Simulation summary

When MgPd(110) on SiO2(101) [I-42d] is calculated with r2SCAN+rVV10 with HSE06 band edges (remark: this method failed a lab check: a barrier's change between two metals on one substrate), the barrier height Φ_Bn is 2.53 eV and the barrier height Φ_Bp is 5.30 eV. We ran r2SCAN+rVV10 on Pm-3n V3Sb(100) on Pnma NiGe(001) and found that its separation work is 3.14 J/m², its minimum interfacial distance is 2.29 Å and its contact potential difference Φ(film) − Φ(substrate) is -1.02 eV. When the HfN–Si(110) interface is calculated with r2SCAN with HSE06 band edges (remark: this method failed a lab check: a barrier's change between two contacts on one III–V crystal; this method failed a lab check: a barrier's change between two nitrides or other such compounds on Si or Ge), the barrier height Φ_Bn is 0.355 eV and the barrier height Φ_Bp is 0.764 eV. We ran DFT-r2SCAN on Zn4SeS3 (P-43m) and found that its calculated density is 4.46 g/cm^3, its energy relative to the most stable decomposition products is 8 meV/atom and its atomisation energy per atom is 3.09 eV atom⁻¹. We ran r2SCAN+rVV10 with HSE06 band edges on 1L-WS2/1L-HfS2 and found that its electron barrier from the bottom layer into the top layer is 1.06 eV. We ran r2SCAN+rVV10 with HSE06 band edges on Pt(100) on cubic SrZrO3(100) (remark: this method failed a lab check: a barrier's change between two metals on one substrate) and found that its barrier height Φ_Bn is 2.76 eV and its barrier height Φ_Bp is 2.09 eV. When palmierite-type Ba3Nb2O8 is calculated with G0W0@r2SCAN (with r2SCAN's spin-orbit coupling added), the calculated minimum direct band gap (G0W0+SOC) is 6.80 eV and the lowest direct bandgap relative to the fundamental bandgap (one-shot GW with spin-orbit interaction) is 0.09 eV. When a P(010)/Ge(110) heterostructure is calculated with r2SCAN+rVV10 with HSE06 band edges, the hole barrier from the film into the substrate is 0.239 eV and the electron barrier from the substrate into the film is -0.0393 eV. When a CuInSe2(101)/Li2S(111) heterostructure, fit 2 is calculated with r2SCAN+rVV10 with HSE06 band edges, the hole barrier from the film into the substrate is 1.04 eV and the electron barrier from the substrate into the film is -2.54 eV. We ran r2SCAN+rVV10 with HSE06 band edges on a KPrO2(10-14)/rhombohedral Al2O3(11-23) heterostructure, fit 2 (remark: 4f levels left out) and found that its hole barrier from the film into the substrate is 0.639 eV and its electron barrier from the substrate into the film is -2.53 eV. When P63/mmc BN(0001) on P4/mbm RbAlF4(100) is calculated with r2SCAN+rVV10 with HSE06 band edges, the hole barrier from the film into the substrate is 3.34 eV and the electron barrier from the substrate into the film is -0.805 eV. When Sb on amorphous Al2O3 is calculated with DFT-r2SCAN (remark: a learned potential made the glass; this method failed a lab check: effective work function on HfO₂), the effective work function (EWF) is 4.40 eV. When Pt(111) on top of CdAs2O6(10-10), fit 2 is calculated with r2SCAN+rVV10, the minimum interfacial distance is 2.01 Å and the interface dipole Δ is -1.61 eV. When hexagonal MnFeGa (P6_3/mmc, No. 194) is calculated with DFT-r2SCAN, the maximum on-site magnetic moment is 3.49 μ_B, the saturation magnetisation μ_0M_s is 1.746 T, the absolute DOS spin polarization at E_F is 70 % and the E(lowest non-FM order) − E(FM) is 29 meV per magnetic atom. When Si0.40625Ge0.5Sn0.09375/Si0.5Ge0.5 on Si0.5Ge0.5(001) is calculated with HSE06 + SOC, the electron barrier from the first layer into the second layer is -0.0256 eV, the hole barrier from the first layer into the second layer is 0.353 eV, the calculated energy gap of the first layer is 0.641 eV and the calculated energy gap of the second layer is 0.968 eV. We ran r2SCAN+rVV10 on Te(10-10) on top of K2HgO2(101) and found that its separation work is 0.486 J/m², its minimum interfacial distance is 2.29 Å and its interface dipole Δ is 2.56 eV.